α-quartz SiO2 (space group P3_121, no. 152) by GW (G0W0@PBEsol) => calculated band gap 8.8 eV; vs observed: band gap 8.9 eV (hexagonal, direct)
Al3P2As (space group I-4m2, no. 119) by DFT-r2SCAN => volume 21 Å³/atom
CSiO4 (space group Imm2), at 7.5 GPa by DFT-r2SCAN => calculated smallest direct gap 6.067 eV
Cd2Hg2S3Te (space group P3m1) by Stillinger-Weber (force field) => bulk modulus 59 GPa
B2 YCu by WC => density of states within about 0.2 eV of the Fermi level 0.593 states/eV per atom, mean Fermi velocity 5.735 10⁵ m/s
Sr3ZrSn2O9 (space group P-3m1, no. 164) by PBEsol0 => calculated band gap 5.1 eV
SmMnP (space group Cmcm, no. 63) by DFT-PBE => energy of formation -0.8 eV/atom
YSc5N6 (space group Pmmm, no. 47), -3% biaxial strain in the (001) plane, other dimensions held by DFT-r2SCAN => mean distance to the nearest neighbour 2.218 Å, shortest distance from N to its first shell of neighbours 2.204 Å, longest distance from N to its first shell of neighbours 2.338 Å
cubic perovskite MgTiO3 by DFT-PBE => calculated smallest direct gap 2.158 eV; vs observed: MgTiO3 (R-3): band gap 3.7 eV (298 K)
Al4AsSb3 (space group Amm2, no. 38) by PET-OMAD-S (machine-learned potential) => volume 27 Å³/atom
Ba2LaTaO6 (space group R-3), -0.75% uniaxial strain along [0001] by DFT-PBE => mean transverse strain 0.213 %
Ta5TiC3Si3 (space group Cm, no. 8), -2.25% biaxial strain in the (001) plane by RPBE => density of states within about 0.4 eV of the Fermi level 0.400 states/eV per atom
RuCoNiSi6 (space group Imm2, no. 44) by DFT-r2SCAN => calculated band gap 0.0 eV
Rb2Pd3Te4 (space group Fddd, no. 70) by LAK => mean electron mass 0.57 m_e
HfZr3S2Se6 (space group Pm, no. 6), +3% uniaxial strain along [010], other dimensions held by GFN1-xTB (tight binding) (remark: doubtful: it relaxed to a cell whose proportions differ from the given one's by over 8%) => energy relative to the unstrained cell 5.663 meV/atom, uniaxial stress, positive in tension 2.482 GPa
HfZrSi2O8 (space group I-4m2, no. 119), -3% biaxial strain in the (001) plane by DFT-PBEsol => volume 10 Å³/atom